Q: What does HSE06 give for a defect pair of Zn incorporated on the Al sublattice and Ge incorporated on the Al sublattice in α-alumina (charge -1, spin 1/2, about C3 symmetry, nucleus: O with 2 Al at 1.83 Å, 1 Ge at 1.99 Å and 1 Zn at 2.22 Å, 1.99 Å from the atom with the most spin, mean of 3 alike) (remark: this charge is never the stable one)?
A: The spin-up minus spin-down p occupation in the atom's PAW sphere is 0.045 electrons.

Q: What does r2SCAN molecular dynamics give for one impact of a neutral 35 eV Ar atom on adsorbate-free TiN(100) (incident along the normal, aimed at a point 0.1 Å from the highest atom, which is N, on a line that passes 0.10 Å from N at the top and 0.10 Å from Ti 2.2 Å below the top, slab at 0 K, depths below the host's highest atom, negative above it) (remark: one trajectory, not a mean)?
A: The projectile kinetic energy at 1 fs is 35.03 eV, the projectile kinetic energy at 6 fs is 34.86 eV, the projectile kinetic energy at 11 fs is 33.68 eV, the projectile kinetic energy at 16.3 fs is 27.34 eV, the projectile kinetic energy at 22.6 fs is 14.53 eV and the projectile kinetic energy at 25.4 fs is 9.80 eV.

Task: estimate the LC-ωPBE-D3(BJ)/SMD//B3LYP-D4 result for the reaction of H3PO4 with Al(OH)F(H2O)–OAl(OH)2(H2O) (model compound for Al2O3) that cleaves the Al–O linkage in aqueous solution (3 further explicit waters, etchant at 1 mol/L, a path on which the metal first binds the new group) (remark: this method missed its lab check; the change with temperature is unreliable; the metal has fewer neighbors than in many solids, so may react far more easily than its film; the metal may hold too few waters; ωB97M-V's barriers on metals are below measured ones; forms with a further bridge, which can be much lower, were left out).
Answer: log10 k (Eyring, per bond, k in s⁻¹, 80 °C, 1 M etchant) 3.8 and log10 k (Eyring, per bond, k in s⁻¹, 160 °C, 1 M etchant) 5.3

Q: What does LAK on r2SCAN geometries give for a Zn atom (bonded to 4 O; 2.70 Å from the defect) at an O vacancy holding one H (charge -1; as H on metal; the missing O was bonded to 1 In and 2 Ga; nearest metals Ga at 1.9 Å, In at 2.0 Å, Ga at 2.5 Å, Zn at 2.7 Å and In at 3.1 Å) in amorphous In-Ga-Zn oxide (In:Ga:Zn = 1:2:1) (remark: such values missed their lab check; a learned potential made the glass; metals trap two of the electrons, and in HSE06 such forms are almost never as stable as charge +1; includes a lasting rearrangement of the glass)?
A: The zinc-67 quadrupolar coupling C_Q is 13.2 MHz.

Task: estimate the TASK on r2SCAN geometries result for 3C-SiC (F-43m) at a substitutional Tl doping level of 7.6×10²⁰/cm³ (1.56% of C sites) (periodic array of neutral dopants, at the undoped r2SCAN lattice, no spin-orbit coupling) (remark: not checked against measurements).
Answer: computed centroid of the lowest minority-spin in-gap impurity band above the VBM 1.62 eV, computed low-energy edge of the first minority-channel impurity band in the forbidden gap, referenced to the valence band edge 1.48 eV, computed upper edge of the lowest minority-spin in-gap impurity band above the VBM 1.89 eV, fractional occupancy of the lowest in-gap impurity band in the minority spin channel 100 %, Tl-projected weight of the lowest spin-minority gap impurity band 31 % and weight of the lowest minority-spin in-gap impurity band on the atoms neighboring Tl 25 %

Task: estimate the r2SCAN+rVV10 result for perovskite BaTiO3:Na,Nb (1 Na_Ba + 1 Nb_Ti per 8 f.u.) (one quasi-random cell, stress-free, space group R3m, pseudocubic axes a ≤ b ≤ c) (remark: not checked against measurements).
Answer: a-axis length 3.999 angstrom, length of lattice vector b 3.999 angstrom, lattice parameter c 3.999 angstrom, cell volume divided by the number of formula units 63.97 Å3, avg. ∠M–X–M (X = anion linking MX₆ octahedra) 172.6 deg and maximum deviation of the cell angles from 90° 0.1 deg

Task: estimate the BEEF-vdW on rev-vdW-DF2 geometries result for an ordered monolayer of the alcohol C18H38O (R-OH → RO* + H*, R = octadecyl, H* on a surface anion) on clean wurtzite ZnO(10-10) (3.98 molecules per nm², 2 per cell) (remark: this kind of calculation missed its lab check; such changes were mostly too negative; protons moved, so the layer isn't quite the equation's product).
Answer: work function change upon coating (vacuum level shift, no band bending) -0.84 eV

Q: What does PBEsol + Boltzmann transport give for platinum cobaltate (space group #166) (remark: the same calculation in r2SCAN missed its lab check; may not be converged)?
A: The phonon-limited electrical resistivity along a at 295 K is 2.55 μΩ cm, the ρc(295 K), phonon-limited is 2110 μΩ cm and the orientationally averaged phonon-limited resistivity at 295 K is 3.83 μΩ cm.

Q: What does LC-ωPBE-D3(BJ)/SMD//B3LYP-D4 give for the wet-etch reaction in which aqueous OH⁻ breaks the Ge-Ge bond of germanium modeled as a Ge(GeH3)(OH)2-GeH3 cluster (2 further explicit waters, etchant at 1 mol/L, associative path) (remark: this method missed its lab check)?
A: The free energy of the pre-reaction complex with respect to the isolated reactants at 25 °C is -1.8 kJ mol⁻¹, the Gibbs energy of activation Δ‡G for TS1 measured from the isolated reactants (formation of the Ge-O bond, 25 °C) is 30.3 kJ mol⁻¹, the ΔG for forming the first intermediate, an adduct, from the separate reactants at 25 °C is 26.9 kJ mol⁻¹, the Gibbs energy change from the separated reactants to transition state 2 (Ge–Ge bond scission) at 25 °C is 58.2 kJ mol⁻¹, the relative free energy of the bond-cleaved second intermediate bearing a new group on its center (25 °C, sum of isolated reactants set to zero) is 61.5 kJ mol⁻¹ and the G(TS3, H transfer) − G(isolated reactants) at 25 °C is 68.6 kJ mol⁻¹.

Q: What does HISS + one-dimensional multiphonon theory with HSE06 coupling give for N incorporated on the O sublattice in HZO (space group #7) (on the O site with 2 Hf + 1 Zr neighbours at a mean 2.11 Å, net spin 1 μB at charge +2 and 0 μB at charge +1, in a metastable form at charge +2) (remark: the host also self-traps holes; other routes probably dominate; such values missed their lab check badly, and real capture can be far faster)?
A: The direct MPE hole capture cross section at 300 K (initial charge +1) is 1.7e-19 cm².

Q: What does RPBE on rescaled rev-vdW-DF2 geometries give for S diffusion into the Nb(110) surface (1.6 S atoms/nm², from its most stable site on the surface to that up to 2.15 Å deep) (remark: not checked against measurements)?
A: The overall activation energy (no ZPE) is 2.76 eV.

Task: estimate the ωB97M-V/SMD//B3LYP-D4 result for the third transition state in the aqueous cleavage of the Si-N bond of SiF3-NHBH2 (a cluster model of SiBN) by HF with H3O⁺ (3 further explicit waters, etchant at 1 mol/L, its parts already together, associative path; at this point: Si-N breaks).
Answer: bond order (Wiberg) of the Si–N linkage to the departing fragment 0.24, IAO net charge q(Si) of the central atom 2.12 e and q_IAO(leaving N) -0.82 e